[DFT (r2SCAN)] GaReSi [P4/nmm]: number of electrons in occupied 5d states per Re atom = 6.3, occupied Re 5d band centre relative to the VBM = -3.06 eV, number of electrons in occupied 4s states per Ga atom = 1.0, occupied Ga 4s band centre relative to the VBM = -7.15 eV, number of electrons in occupied 4p states per Ga atom = 2.1, occupied Ga 4p band centre relative to the VBM = -4.84 eV
[DFT (r2SCAN)] CoMoSi [Pnma]: bulk modulus = 250 GPa